With TPSS, we obtain for monoclinic SnWO<sub>5</sub> (space group Pm, No. 6) (remark: doubtful) an effective mass of electrons of 0.47 mₑ.

With vdW-DF, we obtain for rhombohedral NaBiNH (space group R3m, No. 160) an effective mass of electrons of 0.62 mₑ.

Calculations on Ba4Nb2O9 (space group P-3m1) with SCAN (remark: doubtful) yield an effective mass of electrons of 0.77 mₑ.

With DFT-LDA, we obtain for high-pressure delta-V<sub>2</sub>O<sub>5</sub> (remark: doubtful) an effective mass of electrons of 1.18 mₑ.

Calculations on SbTaC2 (space group R3m) with PBE+D3(BJ) yield an effective mass of electrons of 0.50 mₑ.

With GGA-PBEsol, we obtain for an ultrathin sheet of HfSn<sub>3</sub>Se<sub>6</sub>S<sub>2</sub> (isotropic in-plane strain of +1.5%) (remark: doubtful: the gap is so narrow that the bands may be inverted) an effective mass of electrons of 0.33 mₑ.

With r²SCAN, we obtain for trirutile ZnTa<sub>2</sub>O<sub>6</sub> (remark: doubtful: the result may have an error that comes from the set-up or the analysis) an effective mass of electrons of 1.45 mₑ.

With GGA-PBEsol, we obtain for monoclinic ZnMnTe<sub>2</sub> (space group Cm, No. 8) (remark: doubtful) an effective mass of electrons of 1.50 mₑ.

With GGA-PBE, we obtain for Mo3WS8 (space group Pmm2) (+1.6% biaxial strain in the (010) plane) (remark: doubtful) an effective mass of electrons of 0.65 mₑ.

With DFT-LDA, we obtain for an ultrathin sheet of CdSn<sub>3</sub>O<sub>4</sub> an effective mass of electrons of 2.40 mₑ.

Calculations on Cd6SSeTe4 (space group P3) (under uniaxial strain of -2.4% in the [1-100] direction) with GGA-PBE yield an effective mass of electrons of 0.06 mₑ.

With DFT-LDA, we obtain for β-SiC an effective mass of electrons of 0.29 mₑ. Experiment gives it an electron mass of 0.31 m_e (zincblende).

Calculations on tetragonal Ca<sub>2</sub>ZnN<sub>2</sub> (space group I4/mmm, No. 139) (+2.4% biaxial strain in (001), no Poisson relaxation) with GGA-PBEsol yield an effective mass of electrons of 1.30 mₑ.

Calculations on tetragonal Cs<sub>4</sub>TiSnCl<sub>12</sub> (space group P4/mmm, No. 123) (0.5 GPa) with GGA-PBEsol yield an effective mass of electrons of 2.98 mₑ.

With GGA-PBEsol, we obtain for RbKCd2F6 (space group P4/mmm) an effective mass of electrons of 0.43 mₑ.

Calculations on rhombohedral Ba<sub>2</sub>BiTaO<sub>6</sub> (under biaxial strain of -3% in the (0001) plane) with vdW-DF2 yield an effective mass of electrons of 0.50 mₑ.

With GGA-PBE, we obtain for orthorhombic CrVO<sub>4</sub> (uniaxial [001] strain of -1%) an effective mass of electrons of 1.96 mₑ.

Calculations on trigonal LaAlO<sub>3</sub> (space group P3m1, No. 156) with GGA-PBEsol yield an effective mass of electrons of 0.53 mₑ.

With GGA-PBE, we obtain for zircon-type ScPO<sub>4</sub> (uniaxial [110] strain of +1.5%) (remark: doubtful) an effective mass of electrons of 2.50 mₑ.

With GGA-PBE, we obtain for orthorhombic Pb<sub>2</sub>ZrHfO<sub>6</sub> (space group Pmm2, No. 25) an effective mass of electrons of 0.33 mₑ.

With GGA-PBEsol, we obtain for monoclinic K<sub>2</sub>WO<sub>4</sub> (space group C2/m, No. 12) an effective mass of electrons of 0.58 mₑ.

With LAK, we obtain for trigonal SnPtS<sub>2</sub>Se<sub>2</sub> (space group P-3m1, No. 164) an effective mass of electrons of 0.36 mₑ.

With r2SCAN+rVV10, we obtain for Al3As2Sb (space group P3m1) (+0.5% biaxial strain in the (10-10) plane) (remark: doubtful) an effective mass of electrons of 0.33 mₑ.

Calculations on monoclinic ScGa<sub>2</sub>AlO<sub>6</sub> (space group Cm, No. 8) (under biaxial strain of +1.5% in the (100) plane) with LAK yield an effective mass of electrons of 0.37 mₑ.

Calculations on Al2AsSb (space group R3m) with PBE+D3(BJ) yield an effective mass of electrons of 0.10 mₑ.

Calculations on tetragonal BaSr<sub>2</sub>Zr<sub>3</sub>O<sub>9</sub> (space group P4/mmm, No. 123) (keeping the BaSr<sub>2</sub>Ti<sub>3</sub>O<sub>9</sub> lattice) with GGA-PBEsol yield an effective mass of electrons of 0.43 mₑ.

With GGA-PBEsol, we obtain for monoclinic Cd<sub>2</sub>Zn<sub>2</sub>STe<sub>3</sub> (space group Cm, No. 8) an effective mass of electrons of 0.08 mₑ.

Calculations on tetragonal BaSrHfTiO<sub>6</sub> (space group P4/nmm, No. 129) with GGA-PBEsol (remark: doubtful) yield an effective mass of electrons of 0.65 mₑ.

Calculations on AlB3N4 (space group Imm2) (at 4 GPa) with GFN1-xTB (tight binding) yield an effective mass of electrons of 0.67 mₑ.

Calculations on orthorhombic Sn<sub>2</sub>SSe (space group Pmn2<sub>1</sub>, No. 31) (+3% biaxial strain in (010), no Poisson relaxation) with DFT-LDA yield an effective mass of electrons of 0.20 mₑ.

With GGA-PBEsol, we obtain for Al6TeO12 (space group R-3) an effective mass of electrons of 0.54 mₑ.

Calculations on tetragonal Na<sub>2</sub>Zn<sub>2</sub>O<sub>3</sub> (space group P4<sub>3</sub>2<sub>1</sub>2, No. 96) (under biaxial strain of -1% in the (100) plane) with DFT-LDA yield an effective mass of electrons of 0.25 mₑ.